First-principles data

PBE run on SnMgGe2N4 (Cm) (remark: doubtful: it includes the strain energy of another functional's geometry) finished: formation energy = 0.04 eV/atom
rVV10 run on Sr2BiNbO6 (Pmm2) finished: formation energy = -2.56 eV/atom
r2SCAN run on BaSnHf2O6 (P4/mmm) finished: formation energy = -3.19 eV/atom
PBE run on Mg2SiGeO6 (R3) finished: formation energy = -2.30 eV/atom
LDA run on Bi2Sb2SeTe5 (Cm) (remark: doubtful: it includes the strain energy of another functional's geometry) finished: formation energy = -0.12 eV/atom
PBE run on In5Bi (R-3m) finished: formation energy = 0.06 eV/atom
PET-OMAD-S (machine-learned potential) run on Cd2SnS2Se (P3m1) finished: formation energy = -0.42 eV/atom
PBE+D3(BJ) run on Ga4TeSeS2 (P3m1) finished: formation energy = -0.54 eV/atom